{"formula": "amorphous In-Ga-Zn oxide (In:Ga:Zn = 1:2:1)", "case": "36 Ga atoms, defect-free, quenched sample 7", "xc": "r2SCAN meta-GGA", "remark": "such values missed their lab check; a learned potential made the glass", "mean absolute ⁷¹Ga NQCC (C_Q) over all Ga nuclei [MHz]": 15.6, "mean absolute value of C_Q (eQV_zz/h) for ⁷¹Ga in the 20 GaO4 units [MHz]": 15.1, "mean absolute value of C_Q (eQV_zz/h) for ⁷¹Ga in the 16 GaO5 units [MHz]": 16.2}
{"formula": "amorphous gallium-zinc oxide (1:5 Ga:Zn)", "case": "12 Ga atoms, quenched, defect-free, sample ID 7", "xc": "HSE06 on r²SCAN geometries", "remark": "such values missed their lab check; a learned potential made the glass", "mean absolute ⁷¹Ga NQCC (C_Q) over all Ga nuclei [MHz]": 16.0, "mean absolute value of C_Q (eQV_zz/h) for ⁷¹Ga in the 11 GaO4 units [MHz]": 16.1}
{"formula": "amorphous mixed oxide of indium, gallium and zinc in the atomic proportions 1:4:1", "case": "48 Ga atoms, quenched, defect-free, sample ID 8", "xc": "r2SCAN meta-GGA", "remark": "such values missed their lab check; a learned potential made the glass", "mean absolute ⁷¹Ga NQCC (C_Q) over all Ga nuclei [MHz]": 16.4, "mean absolute value of C_Q (eQV_zz/h) for ⁷¹Ga in the 30 GaO4 units [MHz]": 15.8, "mean absolute value of C_Q (eQV_zz/h) for ⁷¹Ga in the 14 GaO5 units [MHz]": 16.0, "mean absolute value of C_Q (eQV_zz/h) for ⁷¹Ga in the 4 GaO6 units [MHz]": 23.1}
{"formula": "amorphous mixed oxide of indium, gallium and zinc in the atomic proportions 2:1:3", "case": "12 Ga atoms, quenched, defect-free, sample ID 4", "xc": "r2SCAN meta-GGA", "remark": "such values missed their lab check; a learned potential made the glass", "mean absolute ⁷¹Ga NQCC (C_Q) over all Ga nuclei [MHz]": 14.9, "mean absolute value of C_Q (eQV_zz/h) for ⁷¹Ga in the 10 GaO4 units [MHz]": 14.6}
{"formula": "amorphous mixed oxide of indium, gallium and zinc in the atomic proportions 2:3:1", "case": "36 Ga atoms, quenched, defect-free, sample ID 8", "xc": "r2SCAN meta-GGA", "remark": "such values missed their lab check; a learned potential made the glass", "mean absolute ⁷¹Ga NQCC (C_Q) over all Ga nuclei [MHz]": 16.8, "mean absolute value of C_Q (eQV_zz/h) for ⁷¹Ga in the 20 GaO4 units [MHz]": 16.9, "mean absolute value of C_Q (eQV_zz/h) for ⁷¹Ga in the 16 GaO5 units [MHz]": 16.8}